DFT results

r2SCAN predicts that Sr2AgZn4Ga3 in P-4m2 has a Sr 4d PDOS at E_F (states/eV/Sr atom) of 0.67, an Ag 4d PDOS at E_F (states/eV/Ag atom) of 0.059, a Zn 3d PDOS at E_F (states/eV/Zn atom) of 0.013, a Ga 4s PDOS at E_F (states/eV/Ga atom) of 0.036 and a Ga 4p PDOS at E_F (states/eV/Ga atom) of 0.60.
r2SCAN predicts that RhPd7Cu4 in P-1 has a ħω_p of 4.14 eV, a root mean square (RMS) electron velocity on the Fermi surface of 3.14 ×10⁵ m/s, an electrical resistivity times electron MFP of 11.0 ×10⁻¹⁶ Ω m², an ω_p,min of 3.50 eV, a plasma frequency along the direction where it is highest of 4.76 eV and a best-axis ρλ of 8.59 ×10⁻¹⁶ Ω m².
r2SCAN + spin-orbit coupling gives Cs3KNa2As2 in P3m1 an energy separation of the spin-split valence bands of 55 meV and a conduction-electron spin splitting of 0.00 meV.
r2SCAN gives ZrRu2IrB in P4/mmm an interband imaginary permittivity ε″ at 3 eV of 36 and an interband imaginary permittivity ε″ at 5 eV of 12.